First-principles data

NbCo₃Al₂ (P4/mmm) by r2SCAN meta-GGA => calculated density 7.400 g/cm³, mean nearest-neighbour distance 2.474 Å, cell parameter a 2.781 Å, lattice parameter c 9.392 Å, mean Nb-site bond distance (CN = 12) 2.711 Å
VMoB₂ (Amm2) by r2SCAN meta-GGA => calculated density 7.228 g/cm³, mean nearest-neighbour distance 2.047 Å, cell parameter a 3.024 Å, length of lattice vector b 3.102 Å, lattice parameter c 8.252 Å, mean V-site bond distance (CN = 6) 2.266 Å